We ran MACE-MPA-0 (machine-learned potential) on ordered Mg₀.₅Cd₀.₅S₀.₅Se₀.₅ (Pmc2₁, orthorhombic) and found that its formation energy per atom is -0.99 eV per atom.
We ran PBEsol on Bi₂In₃Ca (C2/c, monoclinic) and found that its formation energy per atom is -0.25 eV per atom.
When Cd₆S₅O (R3, rhombohedral) is calculated with optB88-vdW (remark: doubtful: it includes the strain energy of another functional's geometry), the formation energy per atom is -0.91 eV per atom.
We ran LDA on ordered AgZnIn₀.₅Ga₀.₅S₃ (P1, triclinic) and found that its formation energy per atom is -0.64 eV per atom.
We ran rVV10 on a nanosheet of MoZrTe₄ (Cm, monoclinic) (1 monolayer) and found that its formation energy per atom is -0.27 eV per atom.
When Au₂MnMg (P4/mmm, tetragonal) is calculated with LDA (remark: doubtful: it includes the strain energy of another functional's geometry), the formation energy per atom is -0.18 eV per atom.
When ZnBa₂ (I4/mcm, tetragonal) is calculated with r2SCAN, the formation energy per atom is -0.09 eV per atom.
We ran PBEsol on Al₄Cu₅ (I4/mmm, tetragonal) and found that its formation energy per atom is -0.16 eV per atom.